Calculated properties

crystal, case, method, remark, equilibrium charge state at EF = E_VBM of Ge [e], stable charge state with the Fermi level at the conduction band minimum of Ge [e]
a Ge dangling bond (backed by three Ge) with B in place of the Ge near the interface of GeO2 on Ge(001), 0.8 Å into the Ge from interface 1, hybrid DFT (HSE06), one site in one model; shallow levels aren't counted, 0.00, -1